At the r²SCAN+rVV10 level, a surface O atom (bonded to Ti, and to Ti of the adsorbate; 0.4 Å above the adsorbate-free surface's top heavy atom) beside the adsorbed product of the step O-H* + TiCl4 → O-TiCl3* + HCl on hydroxylated anatase TiO₂(001) at a terminal OH coverage of 4.7 nm⁻² (adsorbed at a surface density of 0.78 × 10¹⁴ per cm²) (remark: the real surface's full reconstruction is left out; the product may have lower forms) shows a bond length O-Ti of 1.86 Å and a bond length O-Ti (to the adsorbate) of 1.79 Å.